Calculations on CaF6Rh (space group P312, No. 149) with r²SCAN yield a magnetization M of 0.00 Bohr magnetons per atom.